Simulation summary

amorphous MoO3 with 4.1 OH/nm² (model of the native oxide on Mo), (benzene)(1,3-cyclohexadiene)ruthenium adsorbed, 1.46 nm² cell, gas at 10 Pa by transition-state theory on rev-vdW-DF2//r2SCAN+rVV10 (remark: not checked against measurements; one patch of a glass that a learned potential made) => log10 of the equilibrium fractional coverage of the molecular (non-dissociated) precursor state at 250 °C, ignoring its reactions -1.8
a-InGaZnO4 (low density, 4.75 g/cc), O atom (neighbours Zn at 1.94 Å (which has 3 O), Zn at 2.06 Å (3 O), In at 2.20 Å (5 O), In at 2.21 Å (5 O); 2.78 Å from the defect) at an O vacancy (charge +2; the missing O was bonded to 1 In and 3 Zn; nearest metals In at 2.0 Å, Zn at 2.0 Å, Zn at 2.3 Å, Zn at 3.1 Å and Zn at 3.2 Å), 1 eV broadening, energy scale calibrated to ZnO's measured peak by LAK with a full core hole on r2SCAN geometries (remark: not checked against measurements; a learned potential made the glass) => O K-edge XANES peak height (absolute cross section, peak 1 of 3) 1.05 Mb, σ_peak (O K-edge, 2nd of 3 peaks) 0.87 Mb, maximum cross-section of the 3rd of 3 peaks in the O K-edge absorption spectrum 0.40 Mb
carbon-doped oxide (SiCOH) with one CH3 per Si (amorphous Si22C22O33H66 model), reaction Si-CH3 + HF → Si-F + CH4 of one molecule with one Si-CH3 bond, at the bond with the lowest transition state found by r2SCAN on r2SCAN+rVV10 geometries (remark: barely checked against measurements; the glass is a bond-switching model; probably about 0.2 eV too low, to judge by coupled cluster on molecules) => reaction barrier measured from the molecule's most stable state beside the bond 1.75 eV
Si(001)-(2×1)-H surface with the in-plane lattice strained −1.5% from its unstrained value, reaction GeH4(g) + H* → GeH3* + H2(g) (exchange with a surface group; the molecule's Ge atom gives one of its own H atoms to the leaving group, and takes the surface's) at a surface Si atom, 2.29 nm² cell by ωB97M-V//r2SCAN+rVV10 with a CCSD(T) cluster correction (remark: not checked against measurements; a lower path may exist) => barrier height referenced to the adsorbed state 2.24 eV, relative energy of the transition state (zero = separated reactants) 2.00 eV, ΔE‡_rev (adsorbed products) 2.34 eV, overall energy barrier including desorption (largest rise from any state to a later one) 2.24 eV
elementary step *HCN → *CN + *H on the Si/Ti-terminated (131) facet of TiSi2 (C54 structure, a < b < c) by RPBE//rev-vdW-DF2 (remark: the surface itself rearranges) => Ea from the adsorbed reactant 0.67 eV
amorphous In-Ga oxide (In:Ga = 3:1), O atom (bonded to 3 In at 2.01 to 2.11 Å), defect-free, quenched sample 2 by HSE06 on r2SCAN geometries (remark: such values missed their lab check; a learned potential made the glass; the sign means little, as η is near 1) => NQCC C_Q for ¹⁷O 4.59 MHz
amorphous 5:1:6 indium-gallium-zinc oxide, Ga atom (bonded to 5 O; 2.70 Å from the defect) at interstitial H (charge +1; as a hydroxyl; nearest metals Zn at 2.6 Å, Ga at 2.7 Å, Zn at 2.8 Å, Zn at 2.8 Å and In at 2.9 Å) by HSE06 on r2SCAN geometries (remark: such values missed their lab check; a learned potential made the glass) => gallium-71 quadrupolar coupling C_Q 28.4 MHz
amorphous 3:1:1 indium-gallium-zinc oxide, Zn atom (bonded to 4 O; 3.40 Å from the defect) at an O vacancy holding one H (charge +1; as H on metal; the missing O was bonded to 3 In; nearest metals In at 2.0 Å, In at 2.1 Å, In at 2.2 Å, In at 3.2 Å and Ga at 3.6 Å) by r2SCAN (remark: not checked against measurements; a learned potential made the glass; without the cell's charged background, about 0.2 eV higher per unit of positive charge; with the core hole its sign may differ) => initial-state Zn 1s core-level shift (CLS) from the mean Zn binding energy in the defect-free film 0.28 eV, initial-state Zn 1s core-level shift (CLS) from the same atom's binding energy in the pristine structure 0.01 eV